crystal & case & theory & remark & thermochemical threshold at 0 K [eV] \\
\hline
dissociative (e,2e) reaction of gas-phase GeF yielding Ge⁺ and atomic F & - & B2GP-PLYP-D3(BJ)//ωB97X-D3(BJ) & not checked against measurements & 12.98 \\
gas-phase EI fragmentation pathway Hf(OH)$_{2}$ + e⁻ → [Hf(OH)]⁺ + OH + 2e⁻ & - & CCSD(T)//ωB97X-D3(BJ) & not checked against measurements & 12.17 \\
the gas-phase ion-pair formation e⁻ + Rh(C5Me5)(cod) → Rh(C5Me5)⁻ + cod⁺ + e⁻ & cod: 1,5-cyclooctadiene & B2GP-PLYP-D3(BJ)//ωB97X-D3(BJ) & not checked against measurements; the double hybrid and the other functionals disagree & 12.40 \\
dissociation of an isolated SiH$_{2}$FI molecule into SiH$_{2}$I and F⁻ upon capture of a free electron & - & ωB97M-V//ωB97X-D3(BJ) & not checked against measurements & 3.09 \\
the gas-phase dissociative electron attachment e⁻ + SiF(OH) → SiF⁻ + OH & - & ωB97M-V//ωB97X-D3(BJ) & not checked against measurements & 4.82 \\
gas-phase EI fragmentation pathway Si(OH)$_{2}$ + e⁻ → [Si(OH)]⁺ + OH + 2e⁻ & - & CCSD(T)//ωB97X-D3(BJ) & not checked against measurements & 12.00 \\
gas-phase dissociative electron attachment e⁻ + BuPO3H2 → CH2CH2P(O)(OH)2 + C2H5⁻ & parent molecule: butylphosphonic acid & CCSD(T)//ωB97X-D3(BJ) & not checked against measurements & 3.98 \\
the gas-phase dissociative electron attachment e⁻ + Hf(CH2tBu)Cl3 → Hf(CH2tBu)Cl2 + Cl⁻ & - & B2GP-PLYP-D3(BJ)//ωB97X-D3(BJ) & not checked against measurements & 1.93 \\
reaction CF$_{3}$CH$_{2}$OH(g) + e⁻ → CF$_{3}$⁻(g) + CH$_{2}$OH(g) & parent molecule: 2,2,2-trifluoroethanol & ωB97M-V//ωB97X-D3(BJ) & not checked against measurements & 2.28 \\
the gas-phase dissociative electron attachment e⁻ + Zr(NH2)4 → Zr(NH2)3⁻ + NH2 & - & CCSD(T)//ωB97X-D3(BJ) & not checked against measurements & 3.95 \\
gas-phase ion-pair formation e⁻ + Hnacnac → nacnac⁺ (rearranged) + H⁻ + e⁻ & parent molecule: N,N'-dimethyl-2,4-pentanediimine (enamine), nacnac: the neutral radical of the N,N'-dimethyl-2,4-pentanediiminato ligand & B2GP-PLYP-D3(BJ)//ωB97X-D3(BJ) & not checked against measurements & 7.71 \\
electron-induced loss of a singly charged bromine cation from gas-phase NiBr(NH$_{2}$) leaving neutral Ni(NH$_{2}$) and 2 free electrons & - & PBE0-D3(BJ)//ωB97X-D3(BJ) & not checked against measurements & 15.48 \\